Calculated properties

Within transition-state theory on r2SCAN+rVV10, GaCl3 adsorbed on a-Al2O3 (7.2 OH/nm²) (1.11 nm² cell) (remark: not checked against measurements; includes a surface proton's move; one patch of a glass that a learned potential made; the slab has a lower form) is found to have an Arrhenius activation energy for molecular desorption (250 °C) of 2.10 eV, a log₁₀ of the Arrhenius prefactor for desorption of the intact molecule, in s⁻¹, at 250 °C of 17.2, a decadic logarithm of the molecular desorption rate constant in s⁻¹ at 150 °C of -7.8, a decadic logarithm of the molecular desorption rate constant in s⁻¹ at 250 °C of -3.0, a decadic logarithm of the molecular desorption rate constant in s⁻¹ at 350 °C of 0.2 and a decadic logarithm of the molecular desorption rate constant in s⁻¹ at 450 °C of 2.5.
Within transition-state theory on rev-vdW-DF2//r2SCAN+rVV10, bis(ethylcyclopentadienyl)ruthenium adsorbed on a full inhibitor layer of butylphosphonic acid (bound by BuPO3H2 + OH* → PC4H10O3* + H2O; 0.7 per nm²) on amorphous SiO2 with a methylated surface, used as a model of SiOCH, having 2.8 Si-CH3 and 1.4 OH per square nanometer (1.45 nm² cell) (remark: not checked against measurements; one patch of a glass that a learned potential made; the slab may have a lower form; with estimated vibrations) is found to have an Arrhenius activation energy for molecular desorption (250 °C) of 0.72 eV, a decadic logarithm of the molecular desorption rate constant in s⁻¹ at 150 °C of 9.7, a decadic logarithm of the molecular desorption rate constant in s⁻¹ at 250 °C of 11.3 and a decadic logarithm of the molecular desorption rate constant in s⁻¹ at 350 °C of 12.4.
(cyclopentadienyl)tris(dimethylamido)hafnium adsorbed on a full inhibitor layer of methanesulfonic acid (bound by MeSO3H + NH2* → CH3SO3* + NH3; 3.4 per nm²) on a-Si3N4 with 4.3 NH2/nm² and 4.3 NH/nm² (1.16 nm² cell) was studied in transition-state theory on r2SCAN+rVV10 (remark: not checked against measurements; one patch of a glass that a learned potential made; the slab has a lower form; with estimated vibrations), where its Arrhenius activation energy for molecular desorption (250 °C) equals 0.69 eV, its log₁₀ of the Arrhenius prefactor for desorption of the intact molecule, in s⁻¹, at 250 °C equals 19.1, its decadic logarithm of the molecular desorption rate constant in s⁻¹ at 150 °C equals 10.8 and its decadic logarithm of the molecular desorption rate constant in s⁻¹ at 250 °C equals 12.4.
Methoxo(methyl)bis(methylcyclopentadienyl)hafnium adsorbed on a full inhibitor layer of bis(dimethylamino)dimethylsilane (bound by SiMe2(NMe2)2 → SiC6H17N2* + ½ H2; 1.9 per nm²), less one molecule per cell, on bare (0001) face of ruthenium (1.57 nm² cell) was studied in transition-state theory on r2SCAN+rVV10 (remark: not checked against measurements; with estimated vibrations), where its Arrhenius activation energy for molecular desorption (250 °C) equals 1.57 eV, its log₁₀ of the Arrhenius prefactor for desorption of the intact molecule, in s⁻¹, at 250 °C equals 21.4, its decadic logarithm of the molecular desorption rate constant in s⁻¹ at 150 °C equals 2.7, its decadic logarithm of the molecular desorption rate constant in s⁻¹ at 250 °C equals 6.3 and its decadic logarithm of the molecular desorption rate constant in s⁻¹ at 350 °C equals 8.7.
Bis(ethylcyclopentadienyl)ruthenium adsorbed on a full inhibitor layer of aniline (bound by aniline + OH* → C6H6N* + H2O; 4.2 per nm²), less one molecule per cell, on amorphous HfO2 with 6.7 OH per nm² (1.19 nm² cell) was studied in transition-state theory on ωB97M-V//r2SCAN+rVV10 (remark: not checked against measurements; one patch of a glass that a learned potential made; with estimated vibrations), where its Arrhenius activation energy for molecular desorption (250 °C) equals 0.82 eV, its decadic logarithm of the molecular desorption rate constant in s⁻¹ at 150 °C equals 8.4, its decadic logarithm of the molecular desorption rate constant in s⁻¹ at 250 °C equals 10.3 and its decadic logarithm of the molecular desorption rate constant in s⁻¹ at 350 °C equals 11.6.
Within transition-state theory on r2SCAN+rVV10, tetrakis(tert-butoxo)hafnium adsorbed on a full inhibitor layer of bis(dimethylamino)dimethylsilane (bound by SiMe2(NMe2)2 → SiC4H12N* + C2H6N*; 1.3 per nm²), less one molecule per cell, on bare (110) face of tungsten (1.48 nm² cell) (remark: not checked against measurements; crowded by its periodic images; with estimated vibrations) is found to have an Arrhenius activation energy for molecular desorption (250 °C) of 1.33 eV, a log₁₀ of the Arrhenius prefactor for desorption of the intact molecule, in s⁻¹, at 250 °C of 24.2, a decadic logarithm of the molecular desorption rate constant in s⁻¹ at 150 °C of 8.3 and a decadic logarithm of the molecular desorption rate constant in s⁻¹ at 250 °C of 11.4.
RuO4 adsorbed on a full inhibitor layer of 1,2,4-triazole (bound by triazole → C2H2N3* + ½ H2; 5.6 per nm²), less one molecule per cell, on pristine TiN(100) (1.78 nm² cell) was studied in transition-state theory on r2SCAN+rVV10 (remark: not checked against measurements; with estimated vibrations), where its Arrhenius activation energy for molecular desorption (250 °C) equals 5.53 eV, its log₁₀ of the Arrhenius prefactor for desorption of the intact molecule, in s⁻¹, at 250 °C equals 17.8, its decadic logarithm of the molecular desorption rate constant in s⁻¹ at 150 °C equals -48.1, its decadic logarithm of the molecular desorption rate constant in s⁻¹ at 250 °C equals -35.5 and its decadic logarithm of the molecular desorption rate constant in s⁻¹ at 350 °C equals -26.9.
Within transition-state theory on rev-vdW-DF2//r2SCAN+rVV10, tetrakis(ethylmethylamido)hafnium adsorbed on bare Cu(100) (1.01 nm² cell) (remark: this method missed its lab check on desorption; crowded by its periodic images) is found to have an Arrhenius activation energy for molecular desorption (250 °C) of 1.50 eV, a decadic logarithm of the molecular desorption rate constant in s⁻¹ at 150 °C of 4.9, a decadic logarithm of the molecular desorption rate constant in s⁻¹ at 250 °C of 8.3, a decadic logarithm of the molecular desorption rate constant in s⁻¹ at 350 °C of 10.6 and a decadic logarithm of the molecular desorption rate constant in s⁻¹ at 450 °C of 12.2.
HfCl4 adsorbed on a full inhibitor layer of ethanol (bound by EtOH → C2H5O* + ½ H2; 4.2 per nm²), less one molecule per cell, on bare (111) face of platinum (1.67 nm² cell) was studied in transition-state theory on r2SCAN+rVV10 (remark: not checked against measurements; with estimated vibrations), where its Arrhenius activation energy for molecular desorption (250 °C) equals 1.80 eV, its log₁₀ of the Arrhenius prefactor for desorption of the intact molecule, in s⁻¹, at 250 °C equals 17.2, its decadic logarithm of the molecular desorption rate constant in s⁻¹ at 150 °C equals -4.3, its decadic logarithm of the molecular desorption rate constant in s⁻¹ at 250 °C equals -0.2 and its decadic logarithm of the molecular desorption rate constant in s⁻¹ at 350 °C equals 2.6.
Within transition-state theory on r2SCAN+rVV10, 3-hexyne adsorbed on bare Mo(110) (1.12 nm² cell) is found to have an Arrhenius activation energy for molecular desorption (250 °C) of 4.51 eV, a log₁₀ of the Arrhenius prefactor for desorption of the intact molecule, in s⁻¹, at 250 °C of 18.9, a decadic logarithm of the molecular desorption rate constant in s⁻¹ at 150 °C of -34.8, a decadic logarithm of the molecular desorption rate constant in s⁻¹ at 250 °C of -24.5, a decadic logarithm of the molecular desorption rate constant in s⁻¹ at 350 °C of -17.6 and a decadic logarithm of the molecular desorption rate constant in s⁻¹ at 450 °C of -12.6.
Within transition-state theory on HSE06-D3(BJ)//r2SCAN+rVV10, pyridine adsorbed on hydroxylated m-ZrO2(-111) with 4.5 × 10¹⁴ bridging OH/cm² (1.33 nm² cell) (remark: not checked against measurements; includes a rearrangement of the surface) is found to have an Arrhenius activation energy for molecular desorption (250 °C) of 1.23 eV, a decadic logarithm of the molecular desorption rate constant in s⁻¹ at 150 °C of 2.2, a decadic logarithm of the molecular desorption rate constant in s⁻¹ at 250 °C of 5.1, a decadic logarithm of the molecular desorption rate constant in s⁻¹ at 350 °C of 7.0 and a decadic logarithm of the molecular desorption rate constant in s⁻¹ at 450 °C of 8.3.